First-principles data

Compound	System	Method	Remark	log10 of the reactive sticking probability at 300 °C, assuming no blocking by the layer
surface reaction HCOOH_ads → HCOO_ads + H_ads on Ru(10-15) with 5.9 × 10¹⁴ cm⁻² of preadsorbed C2H5	slab area 1.35 × 10⁻¹⁴ cm² per cell	harmonic transition-state theory on r²SCAN+rVV10//rev-vdW-DF2	the same calculation in rev-vdW-DF2 missed its lab check on clean surfaces' barriers; the layer has a lower arrangement that the search missed; the layer rearranges into a higher form than its reference, and a lower one may exist; the search may have missed a lower arrangement of the layer; any barrier to entering the layer is left out	0.0
reaction Rh(CH2CHCHCH2)(Cp)* → Rh(cyclo[CCHCHCHCH])(CH2CHCHCH2)* + H* on Rh(211) precovered with 7.9 O per nm²	slab area 1.78 × 10⁻¹⁴ cm² per cell	harmonic transition-state theory on RPBE//rev-vdW-DF2	the surface itself rearranges; the layer rearranges into a higher form than its reference, and a lower one may exist; may be too fast, as any rise to the separated fragments isn't counted	-19.7
dissociation of adsorbed SiH3Cl into SiH2Cl* and H* on Si-terminated MoSi2(112) (tetragonal phase) bearing 1.8 C6H6 per nm²	slab area 1.65 × 10⁻¹⁴ cm² per cell	harmonic transition-state theory on RPBE//rev-vdW-DF2	DFT didn't follow the whole path	-9.0
SiH3N(CH3)2* → N(CH3)2* + SiH3* on F-precovered, Si-terminated NbSi2(10-12) (16.3 F/nm²)	slab area 1.53 × 10⁻¹⁴ cm² per cell	harmonic transition-state theory on RPBE//rev-vdW-DF2	the layer has a lower arrangement that the search missed; a structure isn't fully relaxed; the surface itself rearranges; the layer rearranges into a higher form than its reference, and a lower one may exist; may include a further rebuilding of the surface; the barrier may be too low, as DFT didn't follow the whole path; may be too fast, as any rise to the separated fragments isn't counted	-28.2
surface reaction (CH3)3CNH2_ads → CH3C(CH2)(CH3)NH2_ads + H_ads on Mo(110) with 3.6 × 10¹⁴ cm⁻² of preadsorbed N(CH3)2	slab area 1.12 × 10⁻¹⁴ cm² per cell	harmonic transition-state theory on RPBE//rev-vdW-DF2	the layer rearranges into a higher form than its reference, and a lower one may exist; may be too fast, as any rise to the separated fragments isn't counted	-27.5
surface reaction CH3CH2I_ads → C2H5_ads + I_ads on Ir(111) with 2.9 × 10¹⁴ cm⁻² of preadsorbed CH2CHCH2	slab area 1.03 × 10⁻¹⁴ cm² per cell	harmonic transition-state theory on RPBE//rev-vdW-DF2	the program warned about an electronic state; the layer rearranges into a higher form than its reference, and a lower one may exist; any barrier to entering the layer is left out	-16.2
reaction Sc(MeCp)3* → Sc(MeCp)2* + (MeCp)* on Al/Sc-terminated Al3Sc(111) precovered with 3.4 C2H5 per nm²	slab area 2.03 × 10⁻¹⁴ cm² per cell	harmonic transition-state theory on rev-vdW-DF2	this method missed its lab check on clean surfaces' barriers; the barrier may be too high, as the path starts above the reactants' lowest state; only an estimate, as no saddle converged; may be too fast, as any rise to the separated fragments isn't counted	-12.2
reaction Ni(CH2CHCH2)2* → Ni(CH2CHCH2)* + CH2CHCH2* on Ni-terminated δ-Ni2Si(100) (axes b < a < c) precovered with 4.8 I per nm²	slab area 1.05 × 10⁻¹⁴ cm² per cell	harmonic transition-state theory on optB88-vdW//rev-vdW-DF2	the same calculation in rev-vdW-DF2 missed its lab check on clean surfaces' barriers; the layer rearranges into a higher form than its reference, and a lower one may exist; may be too fast, as any rise to the separated fragments isn't counted	-1.2
reaction SiHCl3* → SiCl3* + H* on Ru/Si-terminated CsCl-type RuSi(110) with 3.1 PF3 per nm² preadsorbed	slab area 0.97 × 10⁻¹⁴ cm² per cell	harmonic transition-state theory on RPBE//rev-vdW-DF2	may be too fast, as any rise to the separated fragments isn't counted	-17.6
reaction Si2Cl6* → SiCl2SiCl3* + Cl* on Si-terminated CoSi2(111) precovered with 2.7 (EtCp) per nm²	slab area 1.49 × 10⁻¹⁴ cm² per cell	harmonic transition-state theory on RPBE//rev-vdW-DF2	the barrier may be too high, as the path starts above the reactants' lowest state; the layer rearranges into a higher form than its reference, and a lower one may exist; the barrier may be too low, as DFT didn't follow the whole path; may be too fast, as any rise to the separated fragments isn't counted	-30.9
H loss from adsorbed SiH3N(CH3)2 to give SiH2N(CH3)2* and H* on the Co/Si termination of CoSi(100) after preadsorption of 3.4 CH2CHCH2/nm²	slab area 1.17 × 10⁻¹⁴ cm² per cell	harmonic transition-state theory on RPBE//rev-vdW-DF2	the barrier may be too high, as the path starts above the reactants' lowest state; the layer rearranges into a higher form than its reference, and a lower one may exist; may be too fast, as any rise to the separated fragments isn't counted	-19.4
MoOCl4* dissociation into MoOCl3* and Cl* on Si-terminated Mo3Si(110) with 14.8 preadsorbed O atoms per nm²	slab area 1.35 × 10⁻¹⁴ cm² per cell	harmonic transition-state theory on rev-vdW-DF2	this method missed its lab check on clean surfaces' barriers; the layer has a lower arrangement that the search missed; the surface itself rearranges; the layer rearranges into a higher form than its reference, and a lower one may exist; any barrier to entering the layer is left out; may be too fast, as any rise to the separated fragments isn't counted	-6.3